Calculated properties

When zirconium silicon sulfide (space group P4/nmm) is calculated with HSE06+D3 (remark: the same as without the splitting, since it is a metal in HSE06+D3), the ω_max(Γ) with LO-TO splitting is 372 1/cm.
We ran BLYP on zircon-type ScPO4 (space group I41/amd) and found that its ω_max(Γ) with LO-TO splitting is 1128 1/cm.